Computed values

[r²SCAN] AgNi5 (space group Cmmm) (remark: doubtful): maximum zone-centre vibrational frequency of the computational cell = 278.9 cm^-1
[GGA-PBEsol] Cl6 La1 Li2 Na1 (space group R3): average high-frequency dielectric constant = 3.068, directionally averaged long-wavelength refractive index = 1.752, optical birefringence (extraordinary minus ordinary) = -0.021
[LDA] Cr1 Mo2 Pt8 W1 (space group I4/mmm): net magnetization = 0.05 μ_B/atom
[LDA] Ag2 Mg3 Rh1 (space group P4/mmm): lowest zone-center optical phonon frequency (negative if imaginary) = 83.49 cm^-1